Calculated properties

Compound	System	Theory	Remark	n/N_D
Zn2SnO4 (P4122) with Zr on 3.12% of the Zn sites (7.7×10²⁰ cm⁻³)	periodic array of neutral dopants, site beside 6 O, at the undoped r2SCAN lattice, site symmetry 2, no spin-orbit coupling	LAK on r2SCAN geometries	not checked against measurements; another form is close in energy, and other methods may prefer it	2